Calculated properties

interstitial B near the interface of amorphous Al2O3 on amorphous InGa3Zn2O8 (1.4 Å into the amorphous InGa3Zn2O8 from interface 2, bonded to 4 O at charge +3, bonded to 1 Ga + 2 O at charge +1) was studied in TASK (remark: one site in one model; includes a wider rearrangement of the stack; the defect moves or rebonds away from this site; not converged with the cell's size; an unsure charge correction; its depth differs with its charge; the same calculation in HSE06 missed its lab check), where its effective correlation energy U (negative for negative-U behavior), charge state +2 equals -3.85 eV.
Within rev-vdW-DF2, the band of the symmetric C-H stretch of CH3 bonded to O (one mode per cell) at the reacting site before the step OMe* + H* → MeOH (earlier: MeOH dissociates at a bond to H) on uncovered (110) face of molybdenum (lateral cell size 1.1 nm²) (remark: not checked against measurements) is found to have an infrared intensity per cell for polarization perpendicular to the surface of 18 km/mol.
SiH<sub>2</sub>Cl adsorbed on the silicon-terminated (112) face of tetragonal WSi<sub>2</sub> already carrying 9.6 silicon adatoms per square nanometer (simulation cell of 1.24 nm² in the surface plane) was studied in optB88-vdW//rev-vdW-DF2 (remark: the same calculation in rev-vdW-DF2 missed its lab check on clean surfaces; the surface itself rearranges), where its reaction energy to form it from the gases SiH<sub>4</sub>, HCl and H<sub>2</sub> equals -1.55 eV and its ΔΔE_ads vs. clean surface (positive = weaker binding) equals 0.21 eV.
An O atom (bonded to 2 Ga; to 3 Ga without the defect; 1.83 Å from the defect) at interstitial H (charge +1; as a hydroxyl; nearest metals Ga at 2.4 Å, Ga at 2.5 Å, Ga at 2.7 Å, Ga at 3.1 Å and Ga at 3.4 Å) in a-GaZnO (Ga:Zn = 5:1) was studied in LAK on r2SCAN geometries (remark: such values missed their lab check; a learned potential made the glass; includes a lasting rearrangement of the glass; the sign means little, as η is near 1), where its ¹⁷O NMR quadrupolar coupling parameter C_Q equals -4.82 MHz.
Within rev-vdW-DF2//r2SCAN+rVV10, the etch step (*Si)2(*SiI)SiI + H2O(g) → (*Si)2(*SiI)Si(OH) + HI(g) (H2O replacing I) on dimerized Si(100)-(2×1) with one terminal Si-I bond per dimer atom (periodic slab with a lateral area of 1.18 nm²) (remark: r2SCAN+rVV10 missed its lab check on barriers; a higher saddle may lie on the way; includes the strain of a crowded layer) is found to have a barrier height ΔE‡ above the adsorbed pre-reaction complex of 0.86 eV, an E<sub>TS</sub> (relative to separated reactants) of 0.70 eV, an activation energy of the reverse reaction starting from the adsorbed products of 0.98 eV and an overall activation barrier including desorption (largest uphill energy difference from any state to a later one) of 0.86 eV.
A metal with a share of the trapped electrons at interstitial H (charge -1; with two electrons trapped on metals) in non-crystalline In<sub>2</sub>O<sub>3</sub> was studied in HSE06 ΔSCF on r2SCAN geometries (remark: not checked against measurements; a learned potential made the glass; without the cell's charged background, about 0.2 eV higher per unit of positive charge; most sites may ionize in a larger cell; some sites aren't minima in HSE06; most sites include a lasting rearrangement of the glass; most sites are probably less stable than at charge +1), where its In 3d BE shift vs. the defect-free film's In mean (average of 63 In sites) equals -0.34 eV, its lowest shift in In 3d core-electron binding energy (ΔCEBE) among 63 indium sites, measured from the indium mean in the defect-free film equals -0.93 eV, its In 3d core-level binding energy shift relative to the In average in the defect-free film (maximum over 63 sites where the atom is In) equals 0.18 eV, its average In 3d binding energy shift of the 10 In atoms coordinated by 3 O, with respect to the In average in the defect-free film equals -0.21 eV, its average In 3d binding energy shift of the 41 In atoms coordinated by 4 O, with respect to the In average in the defect-free film equals -0.35 eV and its average In 3d binding energy shift of the 12 In atoms coordinated by 5 O, with respect to the In average in the defect-free film equals -0.41 eV.
A complex of a carbon substitutional on oxygen and copper in an interstitial position (C<sub>O</sub>–Cu<sub>i</sub>) in low quartz (SiO<sub>2</sub>) (total magnetic moment 1 μB for q = -2 and 0 μB for q = -3, metastable configuration at q = -2) was studied in DFT (r2SCAN) (remark: one charge is never the lowest (negative U); an unsure charge correction; such values missed their lab check), where its structural relaxation energy of the q = -2 state from the atomic positions of the q = -3 state equals 0.84 eV, its Huang–Rhys factor for lattice relaxation after the charge-state change -3 → -2, evaluated in charge state -2 equals 15, its ħΩ (charge -2, -2/-3 configuration coordinate) equals 43 meV, its structural relaxation energy of the q = -3 state from the atomic positions of the q = -2 state equals 1.17 eV, its Huang–Rhys factor for lattice relaxation after the charge-state change -2 → -3, evaluated in charge state -3 equals 21 and its ħΩ (charge -3, -2/-3 configuration coordinate) equals 47 meV.
Within LAK on r2SCAN geometries, BAs (F-43m) with a substitutional zinc concentration of 2.3×10²¹ cm⁻³ (6.25% of the boron sublattice) (neutral dopants in a periodic supercell, undoped r2SCAN lattice parameters, without SOC) (remark: the same calculation in HSE06 missed its lab check) is found to have a calculated Δ(E<sub>C</sub> − E<sub>V</sub>) on doping for the host-like band edges of -0.272 eV.
Within hybrid DFT (HSE06), a complex of a chlorine substitutional on sulfur and a sulfur vacancy defect (Cl<sub>S</sub>–Vac<sub>S</sub>) in zinc-blende ZnS (lowest-energy configuration for each charge state) (remark: not checked against measurements) is found to have a lowest diagonal component of the elastic dipole tensor in its principal axes, for charge state +1 and a Fermi level at the valence band edge (positive if it swells the crystal) of -6.7 eV, a second-largest principal value of the elastic dipole tensor P<sub>ij</sub> at q = +1 with the Fermi level at the valence band edge (positive sign for expansion) of -2.4 eV and a P<sub>1</sub> in the +1 charge state for E<sub>F</sub> = E<sub>v</sub> (elastic dipole principal values ordered P<sub>1</sub> ≥ P<sub>2</sub> ≥ P<sub>3</sub>, positive for dilatation of the crystal) of 0.4 eV.
Within DFT (r2SCAN), an extra Ta atom in amorphous Ni50Ta50 (relaxed from the largest voids, mean over sites) (remark: a learned potential made the glass) is found to have an atoms-in-molecules (AIM) charge on Ta in its relaxed site of 0.64 e, an atoms-in-molecules (AIM) volume of Ta at its stable site of 15.5 Å3, a magnetic moment on Ta at its relaxed site of 0 μB and a distance from Ta to its nearest neighbor at rest of 2.46 Å.
Pd_i in amorphous Cu<sub>50</sub>Zr<sub>50</sub> (relaxation started from the biggest holes in the network, averaged over sites) was studied in RPBE on r2SCAN geometries (remark: the same calculation in r2SCAN missed its lab check; a learned potential made the glass; other atoms move most in some hops; single hops understate the barrier to diffusion), where its lowest hopping barrier (single jump) equals 0.60 eV.
the aqueous reaction CH3C(O)OOH + H16GeOSi9 (SMILES O[Si]12[SiH2][SiH]3[SiH2][SiH]([SiH2][SiH]([SiH2]3)[GeH2]1)[SiH2]2) → CH3COOH + H16GeO2Si9 (SMILES O[Si]12[O][GeH2][SiH]3[SiH2][SiH]([SiH2][SiH]([SiH2]3)[SiH2]1)[SiH2]2) (pure water as a continuum only, non-dissociated solutes at 1 mol/L) was studied in r2SCAN-D4/SMD//B3LYP-D4 (remark: checked against only a few measurements), where its reaction free energy at 25 °C equals -410.3 kJ mol⁻¹.
An O atom (bonded to 4 In; 3.11 Å from the defect) at an O vacancy holding two H (charge 0; as two H on metals; the missing O was bonded to 3 In; nearest metals In at 1.8 Å, In at 2.3 Å, In at 2.4 Å, In at 3.1 Å and In at 3.3 Å) in a-InZnO (In:Zn = 5:1) was studied in DFT (r2SCAN) (remark: such values missed their lab check; a learned potential made the glass), where its ¹⁷O NMR quadrupolar coupling parameter C_Q equals -2.75 MHz and its asymmetry parameter η of the electric field gradient tensor equals 0.49.
Within r2SCAN+rVV10 on rescaled rev-vdW-DF2 geometries, P migration toward the interior of IrAl at its Al/Ir-terminated (110) facet (2.0 P atoms/nm², from the most stable surface site to the most stable site 2.15–4.3 Å below the surface) (remark: not checked against measurements; a whole plane shifted sideways, so it may depend on the slab's size; a lower route may have been missed; the saddle leads to a state with a displaced host atom) is found to have an overall barrier height excluding zero-point energy of 6.77 eV.
Within DFT (r2SCAN), Co substituting for Au at the unstable stacking fault for 1/6[11-2] slip on (111) in Au [#225] is found to have a Q<sub>Bader</sub>(Co), site nearest the fault plane of 0.65 e, a nearest-neighbour distance of Co at the site closest to the fault plane of 2.761 Å, a Q<sub>Bader</sub>(Co), far from the fault of 0.65 e, a Co nearest-neighbour distance far from the fault plane of 2.862 Å and a ΔV<sub>rel</sub> at a site remote from the fault plane of -4.2 Å3.
Within HSE06 on r2SCAN geometries, vanadium interstitial in amorphous Si<sub>3</sub>N<sub>4</sub> (charge state q = 0, arithmetic mean over cells) (remark: not checked against measurements; a learned potential made the glass; the guest binds to a flaw of the glass in some cells; a lower path may be missing) is found to have a barrier to diffuse 10 Å from its lowest-energy site of 3.74 eV.
Within r2SCAN + Kubo-Greenwood on PBEsol geometries, randomly placed Pt atoms on Co sites in CoSi2 [Fm-3m] (2.9 per 100 lattice sites, or 9% of the Co sites, atoms at rest, averaged over directions) (remark: the extrapolation to zero broadening is over 20% unsure) is found to have an electrical resistivity in the T → 0 limit of 5.3 μΩ-cm and a concentration-normalised residual resistivity of the defects of 1.8 μΩ cm per % of sites.
C on B's site next to Mg on B's site in BN [F-43m] (charge -1, spin 1/2, about C1 symmetry, nucleus: N with 1 C at 1.40 Å, 2 B at 1.50 to 1.54 Å and 1 Mg at 1.84 Å, 1.4 Å from the atom with the most spin) was studied in hybrid DFT (HSE06) (remark: this charge is never the stable one), where its ¹⁴N isotropic hyperfine coupling constant equals -7.29 MHz, its nitrogen-14 anisotropic hyperfine parameter (A∥ − a)/2 equals 1.19 MHz, its ¹⁴N nuclear quadrupole coupling constant equals -4.41 MHz, its η<sub>Q</sub> equals 0.58, its ∫(ρ↑ − ρ↓) dV over the atom's Voronoi cell equals 0.013 electrons and its site-projected net spin of s character (PAW sphere) equals -0.003 electrons.
P on Si's site next to a vacancy of N in β-Si3N4 [P63/m] (on the N site with 3 Si neighbours at a mean 1.74 Å, net spin 0 μB at charge +2 and 1 μB at charge +1) was studied in HISS (remark: one charge is never the lowest (negative U); this method missed its lab check), where its (2+/+) charge transition level above the VBM equals 2.56 eV and its (2+/+) charge transition level below the CBM equals 4.06 eV.
the reaction Ir(EtCp)(chd)* → Ir(chd)* + (EtCp)* on Ir(111) precovered with 5.6 CO per nm² (1.61 nm² cell, chd: 1,3-cyclohexadiene) was studied in RPBE//rev-vdW-DF2 (remark: DFT didn't follow the whole path; the saddle is mainly another motion than the bond's breaking; the clean surface's value is doubtful), where its coverage-induced shift of the transition-state energy from its clean-surface value, both relative to the gas phase equals 1.19 eV.
An N atom (in C8H24HfN4; bonded to 2 C and Hf; one of 3 alike) of reacted Hf(NMe2)4 (turned into C8H24ClHfN4 (with Cl from the slab, on Si)) on Cl:Si<sub>0.5</sub>Ge<sub>0.5</sub>(100)-(2×1) with both atoms of every dimer singly Cl-terminated (at a coverage of 0.82/nm²) was studied in r2SCAN ΔSCF on r2SCAN+rVV10 geometries (remark: its lab check passed, but had no case like this; one random arrangement of the alloy; other products may be lower), where its E<sub>B</sub>(N 1s) (adsorbate-free surface E<sub>vac</sub> = 0, calibrated to one experimental line) equals 402.75 eV.
CH<sub>2</sub>OH adsorbed on the Al/Cu-terminated (001) surface of η2-CuAl, indexed with b < c < a was studied in optB88-vdW//rev-vdW-DF2 (remark: the same calculation in rev-vdW-DF2 missed its lab check), where its reaction energy to form it from the gases CH<sub>4</sub>, H<sub>2</sub>O and H<sub>2</sub> equals 0.22 eV.
the aqueous reaction Si(NHSiH<sub>3</sub>)(NH<sub>2</sub>)<sub>2</sub>-NHSiH<sub>3</sub> + H<sub>2</sub>PO<sub>4</sub>⁻ (Si–N scission, SiN_x cluster model) (3 additional explicit H₂O, etchant at 1 mol L⁻¹, associative reaction path) was studied in LC-ωPBE-D3(BJ)/SMD//B3LYP-D4 (remark: this method missed its lab check; ωB97M-V's Si-N barriers are far below those from measured etch rates), where its maximum Gibbs energy rise from the reactants or any minimum to a later transition state at 25 °C equals 34.7 kJ mol⁻¹ and its log10 of the per-bond transition state theory rate in s⁻¹ at 25 °C in 1 M etchant equals 6.7.
thermal ALD of MoSi2 on Mo/Si-terminated tetragonal MoSi2(110) from MoO2Cl2, then SiH4, then H2 (doses: 10 Pa for 2 s then 100 Pa for 10 s then 100 Pa for 10 s, with 5 s purges) was studied in a mean-field microkinetic model on RPBE//rev-vdW-DF2 (worse than guessing on published processes) (remark: this model missed its lab check; no growth of MoSi2, with solid SiO2 favoured; that may be false, as this functional puts deposition too far uphill), where its net number of Mo atoms deposited per unit area per cycle at 100 °C equals 0.00 atoms/nm², its net number of Si atoms deposited per unit area per cycle at 100 °C equals 0.00 atoms/nm², its net number of Mo atoms deposited per unit area per cycle at 200 °C equals 0.13 atoms/nm² and its net number of Si atoms deposited per unit area per cycle at 200 °C equals 0.26 atoms/nm².